Computed values

CaCO3 in P6322; hybrid DFT (HSE06); calculated band gap: 6.3 eV
trigonal ZnBaO2 in No. 152; hybrid DFT (HSE06); calculated band gap: 3.9 eV
tetragonal Mo2Fe2O9 in No. 87; r2SCAN+U; calculated band gap: 3.3 eV
6R-PbI2 in R-3m; DFT (PBE); calculated band gap: 2.4 eV; vs measured: PbI2 (phase not stated): band gap = 2.5 eV (bulk)
hexagonal TaCsF6 in No. 186; DFT (PBE); calculated band gap: 6.5 eV
TlH5P2O8 in C2/c; hybrid DFT (HSE06); calculated band gap: 6.7 eV
trigonal FeNa2O3 in No. 164; r2SCAN+U; calculated band gap: 0.0 eV
orthorhombic Ga2MnO4 in No. 74; r2SCAN+U; calculated band gap: 0.4 eV
hexagonal SrBaO2 in No. 194; hybrid DFT (HSE06); calculated band gap: 4.3 eV
monoclinic AlNa2BO4 in No. 7; hybrid DFT (HSE06); calculated band gap: 6.2 eV
tetragonal AlLiO2 in No. 141; r2SCAN0; calculated band gap: 9.8 eV
cubic Re2TiSi in No. 225; DFT (PBE); calculated band gap: 0.0 eV